DFT results

We ran r²SCAN on MgZn2N2 in P-3m1, trigonal and found that its net spin moment is 0.00 μB per atom. We ran r²SCAN on PtAsP in P213, cubic and found that its computed E_gap is 0.79 eV. When CsTa12Ge3C6Se6 in P-62m, hexagonal is calculated with r²SCAN, the V/N is 18.4 A^3/atom. We ran r²SCAN on La3AsS2 in I4/mmm, tetragonal and found that its net spin moment is 0.00 μB per atom. We ran r²SCAN on V6CN in P1, triclinic and found that its modulus of rigidity (G) is 98 GPa and its Young's modulus (Y) is 257 GPa. When the (10-11) CaBeAlPN4 surface in P31, trigonal is calculated with r²SCAN (remark: may be polar), the surface energy is 1.98 J m-2. We ran r²SCAN on BaSi3O7 in Ama2 and found that its V/N is 14.9 A^3/atom. When Hf2N2Po in P21/m is calculated with r²SCAN (remark: another defect is cheaper), the lowest E_f (antisite pair) is 10.04 eV. We ran r²SCAN on Ho2GeO5 in P21/c, monoclinic (remark: 4f levels left out) and found that its computed E_gap is 4.49 eV. When Sc2Ge2O7 in Fd-3m is calculated with a learned potential, harmonic, on a structure that the potential relaxed and DFT didn't, the lowest Γ-point optical phonon frequency from a machine-learned potential (negative if imaginary) is 76 cm^-1, the maximum phonon frequency at Γ from a machine-learned interatomic potential (no NAC) is 867 cm^-1, the MLIP-predicted frequency of the softest cell-doubling mode (negative for an unstable mode) is 76 cm^-1, the MLIP minimum phonon frequency ω_min (negative if imaginary, otherwise 0) is 0 cm^-1, the upper limit of the phonon spectrum predicted by an ML potential is 898 cm^-1 and the ⟨ω_ph⟩ (ML potential) is 423 cm^-1. When Zr2Ti19Al39 in Pmm2, orthorhombic is calculated with r²SCAN, the formation enthalpy is -0.46 eV atom⁻¹. When rock-salt barium telluride in Fm-3m, cubic is calculated with PBE0, the computed E_gap is 2.98 eV.